Simulation summary

With DD-PBE0 on HSE06 geometries, we obtain for Sr on Hf's site next to Ti on Hf's site in monoclinic HfO2 in P21/c (charge -1, spin 1/2, about C1 symmetry, nucleus: O with 1 Ti at 1.86 Å, 1 Hf at 2.12 Å, 1 O at 2.12 Å and 1 Sr at 2.50 Å, 2.12 Å from the atom with the most spin) (remark: this charge is never the stable one) a Fermi contact hyperfine coupling a_iso of ¹⁷O of -57.3 MHz, a ¹⁷O dipolar hyperfine coupling T (A∥ = a_iso + 2T) of -60.8 MHz, a ¹⁷O CQ of -5.41 MHz and a spin density integrated over the atom's Voronoi cell of 0.375 electrons.
With r2SCAN on HSE06 geometries, we obtain for O on N's site next to Ti on Al's site in wurtzite AlN in P63mc (charge +1, spin 1/2, about Cs symmetry, nucleus: O with 3 Al at 1.90 to 1.93 Å and 1 Ti at 2.10 Å, part of the defect, 2.1 Å from the atom with the most spin) a ¹⁷O CQ of 1.25 MHz and a spin density integrated over the atom's Voronoi cell of 0.036 electrons.
Calculations on a C atom (in C2H6O2Si; bonded to 3 H and O; one of 2 alike) of the adsorbed product of the step O-Si(nPr)(OMe)2* + H → O-Si(OMe)2* + C3H8 (earlier: Si(nPr)(OMe)3 binds at O-H and loses OMe as MeOH) on α-cristobalite SiO2 (101) with silanol number αOH = 4.9 nm⁻² (single silanols) (adsorbate coverage of 0.61 per nm²) with PBEsol ΔSCF on r2SCAN+rVV10 geometries (remark: not checked against measurements; the product may have lower forms) yield a core-level C 1s binding-energy shift (relative to C bonded to 3 H and O in gaseous Si(nPr)(OMe)3, a mean over 3 such atoms) of 0.20 eV.
With HSE06-D3(BJ)//r2SCAN+rVV10, we obtain for the etch step (*Si)2(*SiCl)SiCl + Cl(g) → (*Si)(*SiCl)SiCl2 + *Si• (Cl• breaking the Si-Si back bond) on Si(100)-(2×1) surface with every surface dimer terminated by one Cl per atom (1.18 nm^2 surface supercell) (remark: not checked against measurements; without the halogen atom's spin-orbit coupling) an E_ads before reaction (negative = bound) of -0.15 eV.
With B3LYP-D4/C-PCM, we obtain for the transition state in the aqueous oxidation of the Si-Si bond of SiH(OSiH3)2-SiH3 (a cluster model of silicon's native oxide) by H2SO5 (3 further explicit waters, etchant at 1 mol/L, its parts already together, one-step oxidation; at this point: 2 Si-O bonds form, Si-Si breaks, O-O breaks and 2 H transfers) a d(Si–Si) for the bond to the leaving group of 2.359 Å, a magnitude of the unstable-mode frequency of 389 cm-1, a forming Si–O bond distance of 2.065 Å and an angle between the forming bond and the leaving-group bond of 83 deg.
Calculations on the Ga(In)–Va(In) complex in bixbyite In2O3 in Ia-3 (first In site 6-coordinate by O, mean 2.19 Å, second In site 6-coordinate by O, mean 2.19 Å, spin-only moments 1 μB (charge -2) and 0 μB (charge -3), charge -3 in a higher-lying local minimum) with HSE06 (remark: one charge is never the lowest (negative U); the carrier changes its orbital on the way; such barriers missed their lab check, and real ones can be far lower) yield a classical activation energy for electron capture at charge -2, from the CC diagram of 0.13 eV and a Marcus barrier height for electron trapping at the defect with charge -2 of 0.11 eV.
With detailed balance with unit sticking on optB88-vdW//rev-vdW-DF2, we obtain for cyclic surface species [CH2CH2CH2CHCH] on the Al termination of Ni2Al3(10-11) (remark: the same calculation in rev-vdW-DF2 missed its lab check on binding energies) a log10 k_des(200 °C) in s⁻¹ of -0.2, a log10 k_des(300 °C) in s⁻¹ of 2.9 and a log10 k_des(400 °C) in s⁻¹ of 5.1.
Calculations on the B(N)–Si(B) complex in h-BN in P63/mmc (at the measured lattice, charge 0, spin 1/2, about Cs symmetry, nucleus: Si with 2 N at 1.66 Å and 1 B at 1.76 Å, part of the defect, 1.76 Å from the atom with the most spin) with HSE06 (remark: the isotropic part lacks core polarization) yield an isotropic hyperfine constant a(²⁹Si) of -11.2 MHz and a ²⁹Si anisotropic hyperfine parameter b (with A∥ = a + 2b) of -19.4 MHz.